With r2SCAN with HSE06 band edges, we obtain for a vacant O site (Va_O) in DyRbO2 (No. 166) (under the most favorable growth conditions for the defect) (remark: further charges may be stable) a formation energy with Fermi level in mid gap of 1.06 eV. Calculations on a F-for-O substitution (F_O) in YAM (Al2Y4O9) (Wyckoff 4e, fractional coordinates (0.19, 0.0, 0.61), defect formation energy minimized over allowed chemical potentials) with r2SCAN with HSE06 band edges (remark: further charges may be stable) yield a formation energy with Fermi level in mid gap of -1.25 eV. Calculations on an Al interstitial (Al_i) in ordered In0.25Al0.75As (No. 215) (under the most favorable growth conditions for the defect) with r2SCAN with HSE06 band edges (remark: further charges may be stable) yield a formation energy with Fermi level in mid gap of 3.48 eV. Calculations on a vacant O site (Va_O) in V2Ca2O7 (No. 12) (2c site (0, 0, 0.5), most favorable growth conditions for this defect) with r2SCAN with HSE06 band edges (remark: further charges may be stable) yield a formation energy with Fermi level in mid gap of -0.81 eV.